Formula, Space group, Case, Method, Remark, Volume [Å³/atom]
C10H10Cl2CdN6O2, No. 2, -, rVV10, doubtful: the cell isn't fully relaxed, 11
In4GaSb2As3, No. 8, +0.5% biaxial strain parallel to (100), DFT-PBEsol, -, 30